## monoclinic Ca1 F6 Pd2 (space group C2/c)
HSE06 results
calculated smallest direct band-gap energy Eg,dir: 2.73 eV
calculated energy gap including spin-orbit interaction: 2.70 eV

## ReCl2F6 (space group Pc)
r2SCAN+rVV10 results
n(Re 5d) per atom summed over filled states: 3.7
occupied Re 5d band center relative to the valence band maximum: -6.89 eV
n(Cl 3p) per atom summed over filled states: 4.8
occupied Cl 3p band center relative to the valence band maximum: -2.61 eV
n(F 2p) per atom summed over filled states: 5.4
occupied F 2p band center relative to the valence band maximum: -5.29 eV

## Ca2Ir3ZnGe4 (space group P-4m2)
r2SCAN results
resistivity–mean free path product along the worst axis: 33.3 ×10⁻¹⁶ Ω m²

## triclinic Au1 Cl2 (space group P-1)
r2SCAN+rVV10 results
shortest Au–Cl bond length: 2.30 Å

## triclinic C16H14F2N2O2 (space group P-1)
r2SCAN+rVV10 results
shortest H–N bond length: 1.02 Å
shortest C–H bond length: 1.08 Å
shortest C–O bond length: 1.23 Å
shortest C–F bond length: 1.37 Å
C–C nearest-neighbor distance: 1.39 Å

## tetragonal Co3 Ga2 (space group P4/mmm)
r2SCAN results
spontaneous magnetization: 0.49 T
DOS spin polarization at EF: -30 %

## tetragonal Rh8 V1 (space group I4/mmm)
r2SCAN results
electronic density of states at the Fermi level N(EF): 0.94 per eV per atom

## monoclinic C4 Ca1 La2 Ru1 (space group C2/m)
r2SCAN results
resistivity–mean free path product along the worst axis: 44.6 ×10⁻¹⁶ Ω m²

## orthorhombic Ce1 Ga1 (space group Cmcm)
r2SCAN results
hyperbolic spectral bandwidth Δ(ħω): 0.00 eV
mean ε2 over 800–2500 nm (interband only, no Drude term): 29

## orthorhombic Cl2 Cs5 Sb1 Se4 (space group Amm2)
r2SCAN+rVV10 results
shortest Sb–Se bond length: 2.47 Å
shortest Cs–Cl bond length: 3.46 Å

## La2Pd5Sn (space group I4mm)
r2SCAN results
atomic volume: 21 A^3/atom

## monoclinic Cl2 Ti1 (space group Pc)
r2SCAN+U+rVV10 results
density of states effective mass of holes: 7.6 mₑ
effective density of states at the valence band edge at 300 K: 5.3e+20 cm⁻³
energy separation to the next valence band of the same spin: 0.05 eV

## cubic Cu1 Ga1 Mn1 Pt1 (space group F-43m)
r2SCAN results
ε2^inter(3 eV): 11
ε2^inter(5 eV): 9.7

## orthorhombic Ge2 La1 Ni5 (space group Immm)
r2SCAN results
G-modulus: 51.0 GPa
Young's modulus: 137 GPa
Poisson ratio: 0.34
mass density: 8.25 g/cm3
inverse volume compressibility: 142 GPa
universal anisotropy: 0.94

## monoclinic Be1 Fe1 Ge2 O6 (space group C2/c)
HSE06 results
calculated E_gap: 2.9 eV

## tetragonal As1 P1 Sc2 (space group P4/mmm)
r2SCAN results
electronic density of states at the Fermi level N(EF): 0.11 per eV per atom

## Ta4VMn5 (space group P4/mmm)
r2SCAN results
spontaneous magnetization: 0.13 T
DOS spin polarization at EF: 29 %

## monoclinic In2 K2 Te3 (space group C2/m)
r2SCAN+SOC results
r²SCAN bandgap including SOC: 1.25 eV

## V13Ga3 (space group Amm2)
r2SCAN results
volume dependence of the magnetic moment, ∂ln m/∂ln V: 3.74
inverse volume compressibility: 144 GPa

## triclinic C15H14N4O (space group P-1)
r2SCAN+rVV10 results
n(N 2p) per atom summed over filled states: 3.6
occupied N 2p band center relative to the valence band maximum: -4.80 eV

## triclinic Ca2 Nb1 O6 V1 (space group P-1)
HSE06 results
magnitude of the largest V magnetic moment within atomic spheres: 1.48 Bohr magnetons

## Sr2GeBr6 (space group P21/c)
HSE06 results
calculated smallest direct band-gap energy Eg,dir: 4.19 eV
calculated energy gap including spin-orbit interaction: 4.00 eV

## tetragonal Fe4 Hf1 Zn8 (space group I4/mmm)
r2SCAN results
electronic density of states at the Fermi level N(EF): 0.62 per eV per atom

## tetragonal Al3 Ir1 Pt2 (space group P4/mmm)
r2SCAN results
ΔEf: -1.0 eV atom⁻¹